Compound, System, Method, Remark, Bader charge of the kicked C (before the kick) [e], Mean Bader charge of the Si bonded to it (before the kick) [e]
"4H-polytype SiC(0001) with a full layer of H, one on each top Si atom", "recoil ejection of C from the surface, PKA: C with 4 C–Si bonds to the surface, depth from topmost atom: 2.10 Å, direction: outward normal, cell: 0.98 nm², temperature: 0 K", r2SCAN meta-GGA, Bader's method divides the host's own bonds unreliably, -2.73, 2.70